r2SCAN+rVV10 run on SrGa₂Te₄ (space group Cccm), (011) slab, terminated by 2 Te over SrGa₂ finished: outer atoms move out from slab middle (Te) = 0.11 Å
r2SCAN run on BaHfN₂ (space group P4/nmm), (100) slab, terminated by BaHfN₂ over BaHfN₂ finished: surface energy = 1.2 J/m²
r2SCAN with HSE06 band edges run on BaAgSF (space group P4/nmm), S vacancy (remark: further charges may be stable) finished: emission width at 300 K (electron capture at charge +2) = 0.50 eV
r2SCAN run on YFe₄P₁₂ (space group Im-3), (211) slab, terminated by P over FeP₂ (out of Fe₂P₂) and P and, on the other side, terminated by P over Fe (out of Fe₂P₂), P, P and P finished: mean surface energy = 1.85 J/m², mean tensile surface stress averaged over directions = 0.1 N/m
r2SCAN run on YFe₂Ge₂ (space group I4/mmm), (101) slab, terminated by a half layer of Y over Fe finished: outer atoms move out from slab middle (Y) = -0.31 Å
r2SCAN+rVV10 run on Zr₂AsTe₂ (space group R-3m) finished: exfoliation energy = 23.5 meV/Å², exfoliation energy = 62 meV/atom, layer states at Fermi level = 0.32 per eV per atom, layer work function = 5.05 eV, layer thickness between outermost nuclei = 6.72 Å
DD-RSH-CAM run on uranyl chloride (UO₂Cl₂) (space group Pnma), N dopant on an O site, Wyckoff site 4c, atomic coordinates 0.33, 0.25, 0.29 finished: transition level above valence band (+3/+2) = 0.01 eV, transition level below conduction band (+3/+2) = 5.38 eV, transition level above valence band (0/-1) = 1.74 eV, transition level below conduction band (0/-1) = 3.65 eV
r2SCAN with HSE06 band edges run on two-layer pseudowollastonite (CaSiO3) (space group C2/c), O vacancy, site 8f at 0.23 0.4 0.39 (remark: further charges may be stable) finished: emission width at 300 K (electron capture at charge +1) = 0.85 eV
r2SCAN run on A15 Zr₃Au, (211) slab, terminated by Zr over ZrAu finished: tensile surface stress averaged over directions = 2.0 N/m
r2SCAN run on Zr₅C₄O (space group R-3m) finished: nearest neighbours (Zr–C) = 2.25 Å, nearest neighbours (Zr–O) = 2.40 Å
r2SCAN run on Nb₄Fe₂N (space group Fd-3m), (110) slab, terminated by a half layer of Fe over 2 Nb finished: work function = 3.8 eV
r2SCAN with HSE06 band edges run on Mg₂NbN₃ (space group C2/c), vanadium dopant on a Mg site, defect formation energy minimized over growth conditions (remark: further charges may be stable) finished: formation energy with Fermi level in mid gap = 0.20 eV
r2SCAN+rVV10 run on TiSnS₃ (space group Pnma), (001) slab, terminated by S over Sn finished: surface energy = 0.3 J/m²
r2SCAN run on ThO2 (space group Fm-3m), (110) surface, ending in half a plane of ThO2 over ThO2, from the bulk band edges finished: ionization energy = 5.5 eV
r2SCAN run on K2Sn2O3 (space group I213), (110) surface, ending in half a plane of O over O and K2Sn2, from the bulk band edges finished: electron affinity = 2.2 eV
r2SCAN run on ZrMn₄Al (space group F-43m), (100) slab, terminated by a half layer of Al over 2 Mn finished: surface energy = 1.9 J/m²